DFT results

4H-SiC, Os(Si), 4H polytype, charge -1, spin 1/2, on the hexagonal site of Si, about Cs symmetry, nucleus: Si with 4 C at 1.88 to 1.90 Å, 3.09 Å from the atom with the most spin, mean of 2 alike
functional: HSE06
remark: the isotropic part lacks core polarization
²⁹Si A-tensor principal component of least magnitude: -12.9 MHz
²⁹Si principal hyperfine coupling constant (intermediate in magnitude): -13.2 MHz
²⁹Si HF tensor principal value A_ii (largest in magnitude): -15.8 MHz

a Si vacancy with added H near the interface of amorphous SiO2 on amorphous InGaZnO4, 1.8 Å into the amorphous SiO2 from interface 1
functional: HISS
remark: one site in one model; a metastable level in HSE06; the passivant doesn't stay bonded at the defect; the defect moves or rebonds away from this site; includes a wider rearrangement of the stack; an unsure charge correction; the same calculation in HSE06 missed its lab check
thermodynamic charge-state transition energy (-2/-3) measured from the valence band top of amorphous InGaZnO4: 1.49 eV

(101) surface of α-cristobalite SiO2 with 4.9 Q³ silanols/nm², band of the O-H stretch of hydrogen-bonded OH bonded to Si (one mode per cell) at the reacting site after the step O-HfCl2(OH)* + H2O → O-HfCl(OH)2* + HCl (earlier: HfCl4 binds at O-H and loses Cl as HCl, then H2O replaces the grafted group's Cl with OH, releasing HCl), 1.6 nm² surface cell
functional: r2SCAN+rVV10
remark: such values missed their lab check in r2SCAN+rVV10; the product may have lower forms
ν̃_harm: 3359 1/cm
harmonic vibrational frequency upon H-to-D isotopic substitution: 2454 1/cm

hydroxylated anatase TiO2(001) surface (4.7 terminal OH/nm²), O atom (bonded to H and C, and to Ti of the surface) of intact adsorbed EtOH, 0.78 nm⁻² coverage
functional: r2SCAN ΔSCF on r2SCAN+rVV10 geometries
remark: the real surface's full reconstruction is left out
E_B(O 1s) (adsorbate-free surface E_vac = 0, calibrated to one experimental line): 539.21 eV
O 1s binding energy shift relative to the substrate peak: 3.56 eV
ΔBE_initial(O 1s) vs. substrate peak: 1.50 eV
O 1s XPS shift due to final-state effects, measured from the substrate's own peak: 2.06 eV

α-SnO, N(O)-Va(O) associate, charge -1, atom: O with 4 Sn at 2.17 to 2.32 Å and 1 N at 2.78 Å, 2.8 Å from the defect
functional: PBEsol ΔSCF on r2SCAN geometries
remark: such values missed their lab check
binding-energy shift of the O 1s photoemission peak from its position in the defect-free material: -0.30 eV

β-Ga2O3, Zn(Ga), 4-fold O-coordinated Ga site, mean distance 1.84 Å, total magnetic moment 2 μB for q = +1 and 1 μB for q = 0, metastable configuration for q = 0
functional: HSE06
(+/0) defect level above the top of the valence band: 0.70 eV
(+/0) defect level below the bottom of the conduction band: 3.51 eV

amorphous HfO2 with 6.7 F per nm², surface F atom (bonded to Hf; 1.7 Å below the adsorbate-free surface's top heavy atom) beside intact adsorbed CO2, coverage 0.84 per nm²
functional: r2SCAN ΔSCF on r2SCAN+rVV10 geometries
remark: its lab check passed, but had no case like this; one small patch, and a learned potential made the glass; the surface is metastable, as it has a lower form; a bond of the surface opens
E_B(F 1s) (adsorbate-free surface E_vac = 0, calibrated to one experimental line): 690.50 eV

hexagonal La2O3 [P-3m1], Mn(i)
functional: r2SCAN
remark: a lower state may be missing
number of unpaired electrons in the -2 charge state: 1
on-site magnetic moment of Mn in the +5 charge state, integrated over the PAW sphere: 2.78 μB
on-site magnetic moment of Mn in the +4 charge state, integrated over the PAW sphere: 2.73 μB
on-site magnetic moment of Mn in the +3 charge state, integrated over the PAW sphere: 3.56 μB
on-site magnetic moment of Mn in the +2 charge state, integrated over the PAW sphere: 4.28 μB
on-site magnetic moment of Mn in the +1 charge state, integrated over the PAW sphere: 3.53 μB

GaN:Y (P63mc, [Y] = 2.7×10²¹ cm⁻³, 6.25% of Ga sites), regularly spaced neutral dopants, constrained to the pristine r2SCAN cell, no SO coupling
functional: LAK on r2SCAN geometries
remark: not checked against measurements
doping-induced valence band edge shift (aligned at the host cores): -0.088 eV
Bloch spectral weight of the VB edge: 93 %
projection of the VBM state onto Y: 1.6 %
CBM shift upon doping, with host-core alignment: 0.062 eV
band-unfolding weight of the CBM state: 93 %
Y contribution to the conduction band minimum: 2.6 %

gaseous Mg(EtCp)(NH2), name: amido(ethylcyclopentadienyl)magnesium
functional: ωB97M-V//ωB97X-D3(BJ)
remark: not checked against measurements; the ion is at best metastable
adiabatic electron affinity (AEA): -0.13 eV
anion vertical electron detachment energy (VEDE): 0.43 eV

antiferrodistortive SrTiO3, Pt(Ti), charge -1, spin 1/2, about C1 symmetry, nucleus: Ti with 6 O at 1.79 to 2.03 Å, 3.93 Å from the atom with the most spin
functional: HSE06
remark: some of the distortion may be the host's own
net spin within the atom's Voronoi cell: 0.047 electrons
s-orbital spin population in the atom's PAW sphere: 0.003 electrons
p-projected spin magnetization within the atom's PAW sphere: 0.004 electrons
N_d↑ − N_d↓ in the atom's PAW sphere: 0.050 electrons

hydroxylated m-ZrO2(-111) (2.3 terminal OH, 2.3 bridging OH, 2.3 H2O per nm²), etch step *Zr + *OH + HI(g) → *Zr-I + H2O(g) (HI turning OH into H2O), cell area 1.33 nm²
functional: r2SCAN+rVV10
E_HOMO (slab, before reaction, vs. vacuum): -6.65 eV
vacuum-aligned LUMO level of the starting slab: -2.17 eV
highest occupied orbital energy ε_HOMO of the slab relative to E_vac (post-step, any volatile product removed): -6.25 eV
lowest unoccupied energy level of the slab relative to vacuum after the reaction step and removal of any gaseous product: -2.60 eV